Computed values

compound	space group	theory	formation energy [eV/atom]
Ga1 Zr1	No. 63	r2SCAN	-0.7